First-principles data

Within r²SCANh, Bi2O9Ti3 [P3c1, No. 158] is found to have a net moment of 0.00 μB/atom.